DFT results

According to WC, MgSiO3 post-perovskite (Cmcm) (-1% uniaxial strain along [010]) has an E_strain of 0.985 meV atom⁻¹ and a σ (uniaxial, tension positive) of -3.809 GPa.